Formula & Symmetry & Method & Result \\
\hline
tetragonal La2MnAlO6 & I4/mmm & r²SCAN & largest atomic moment 3.18 μB; magnetisation 0.00 T; lead of parallel spins over the best other order -3 meV per magnetic atom \\
NiF3 & C2/c & r²SCAN+U & spin polarisation of a current along its best direction 0.0 %; largest altermagnetic splitting 0.00 eV; mean altermagnetic splitting 0.000 eV; lead of the best altermagnetic order over the best other -56.6 meV per magnetic atom \\